polydymite (Ni₃S₄), at 8 GPa | r²SCAN | electronic DOS in a window of about ±0.4 eV centered on the Fermi energy 0.558 states/eV per atom
Pb3SeTe2 (space group I4/mmm) | HSE | calculated VBM–CBM gap 0.87 eV